the gas-phase reaction TaCl5(NHMe2) → TaCl5 + HNMe2 was studied in a collision-limit estimate on CCSD(T)//PBE0-D3(BJ) (remark: not checked against measurements), where its upper limit of log10 k∞ (k∞ in s⁻¹) at 200 °C equals 4.2, its upper limit of log10 k∞ (k∞ in s⁻¹) at 300 °C equals 6.7 and its upper limit of log10 k∞ (k∞ in s⁻¹) at 400 °C equals 8.4.